iPrOH adsorbed on bare Mo(110) (undissociated, 0.89 molecules/nm²) was studied in rev-vdW-DF2, where its shortest bond from adsorbate O to surface Mo equals 2.36 angstrom.